Compound; System; Theory; Remark; Core-level C 1s binding-energy shift (relative to C bonded to 3 H and C in gaseous EtCOOH) [eV]
amorphous SiO2 surface with Si-CH3 species at an areal density of 4.1 nm⁻²; "C atom (in C3H6O2; bonded to 3 H and C) of reacted EtCOOH (turned into C4H9O2 (with CH3 from the slab, on Si)), surface coverage 0.69 nm⁻²"; HSE06 ΔSCF on r²SCAN+rVV10 geometries; "not checked against measurements; one small patch, and a learned potential made the glass; other products may be lower"; -1.13